DFT results

Q: What does r2SCAN+rVV10 give for the band of the symmetric C-H stretch of CH2 bonded to C and Zn (one mode per cell) at the reacting site after the step ZnEt2 → ZnEt* + Et* on clean Ir(111) (1.0 nm² surface cell) (remark: noisy force constants; the product may have lower forms)?
A: The interatomic force constant along the bond axis, from the Cartesian Hessian is 29.6 eV/Å².